Calculated properties

Formula & Space group & Functional & Remark & ΔE$_{f}$ [eV/atom] \\
\hline
PdRuHf$_{2}$ & Fm$\bar{3}$m, No. 225 & WC & - & -0.66 \\
GaRe$_{5}$ & Cmmm, No. 65 & r2SCAN & doubtful: it includes the strain energy of another functional's geometry & 0.16 \\
Ta$_{2}$BaO$_{6}$ & C2/m, No. 12 & PBEsol & - & -3.01 \\
Pt$_{2}$La$_{2}$IBr & C2/m, No. 12 & PET-OMat-S+D3(BJ) (machine-learned potential) & - & -1.47 \\
Li2Mg2SbBi & P4mm & LDA & - & -0.47 \\
CdMgSeTe & R3m, No. 160 & PBEsol+D3(BJ) & - & -0.67 \\
SnAl$_{2}$Pt$_{9}$ & P$\bar{3}$m1, No. 164 & PET-OMat-S (machine-learned potential) & - & -0.58 \\
SnSr$_{3}$Se$_{4}$ & Pm$\bar{3}$m, No. 221 & MS0 & - & -1.75 \\
Y2N & P-3m1 & SevenNet-l3i5 (machine-learned potential) & - & -1.10 \\
Sc$_{2}$SrTe$_{4}$ & P2/m, No. 10 & PBEsol & - & -1.35 \\
ZnCuBa$_{2}$Ge$_{2}$ & P$\bar{6}$m2, No. 187 & LDA+SOC & doubtful: it includes the strain energy of another functional's geometry & -0.44 \\
PdMn$_{4}$ & I4/mmm, No. 139 & PBEsol & not the ground state & 0.06 \\
AlMgSiN$_{3}$ & P2$_{1}$, No. 4 & r2SCAN+rVV10 & - & -1.51 \\
AuZr & P4/nmm, No. 129 & MACE-MPA-0 (machine-learned potential) & - & -0.51 \\
Mn$_{2}$P & I4/mcm, No. 140 & BLYP & - & -0.05 \\
PdCaO$_{3}$ & Cmcm, No. 63 & PBEsol & - & -1.59 \\
CaSnF$_{4}$ & P4/mmm, No. 123 & SCAN+rVV10 & - & -3.29 \\
SnPb$_{2}$SrTe$_{4}$ & P4/mmm, No. 123 & r2SCAN+rVV10 & - & -0.81 \\
Hg$_{4}$Cd$_{2}$TeS$_{3}$Se$_{2}$ & P1, No. 1 & r2SCAN & - & -0.39 \\
HgMgSeTe & Cm, No. 8 & PBEsol & - & -0.57 \\
KSr2SbO & P4/mmm & HSE06 & - & -1.58 \\
CdHgS2 & Pmc21 & PBEsol & - & -0.42 \\
Lu$_{6}$N$_{3}$S$_{2}$O & C2/m, No. 12 & r2SCAN+rVV10 & - & -2.28 \\
CuRuTa$_{2}$ & Cmmm, No. 65 & SevenNet-0 (machine-learned potential) & doubtful: it relaxed to a cell whose proportions differ from the given one's by over 8% & -0.02 \\